Computed values

## SbSeCl in P3m1, trigonal, sheet, 3-layer
HSE06+D3(BJ) results
remark: doubtful
ionization potential: 4.6 eV